Computed values

Formula, Space group, System, Method, Remark, Result
half-Heusler TiCoSb, -, "-3% biaxial strain in (111), no Poisson relaxation", DFT (PBE), -, strain-induced change in total energy 34.28 meV/atom; mean in-plane stress σ_∥ (positive = tensile) -11.41 GPa
PbSi9, I-4, +5.4% shear strain between [110] and [001], GFN1-xTB (tight binding), -, strain-induced change in total energy 10.70 meV/atom; stress in shear 2.699 GPa
GeSnI₄, -, "atomically thin sheet, under an in-plane biaxial strain of -1.5%", PET-OMAD-S+D3(BJ) (machine-learned potential), -, strain-induced change in total energy 1.954 meV/atom; avg. in-plane σ_2D (tension > 0) -0.415 N/m
BaSrTi₂O₆, #99, "uniaxial [100] strain of +2.4%, laterally clamped", rigid-ion Morse (force field), doubtful, strain-induced change in total energy 4.920 meV/atom; uniaxial stress (tension positive) 5.071 GPa